| Formula | Symmetry | Case | Theory | Shortest Ti–Ti distance [Å] | Shortest Ti–Si distance [Å] | Shortest Si–Si distance [Å] |
|---|---|---|---|---|---|---|
| TiSi₂ (titanium disilicide) | #70 | antisite mixing between the sublattices, long-range order parameter S = 0.89, with 1 fully ordered and 0 fully disordered | PBEsol | 2.56 | 2.42 | 2.29 |